DFT results

crystal  system  functional  remark  d(Ta–N) between the attacked and leaving atoms [Å]  Ta–O distance (attacked atom to the molecule's O) [Å]  O–H distance (O from the molecule, H the transferred atom) [Å]  N(leaving)–H(transferred) distance [Å]
amorphous Ta3N5  reaction Ta-N + H2O → Ta-OH + H-N of one molecule with one Ta-N bond, at one 2.09 Å bond picked as typical, with the attacked Ta bonded to 5 N, and the leaving N to 4 Ta at angles of 97°, 99° and 148° to the bond, in the product  r2SCAN+rVV10  a learned potential made the glass; other bonds change too; the attacked bond doesn't fully break  2.18  2.16  1.99  1.04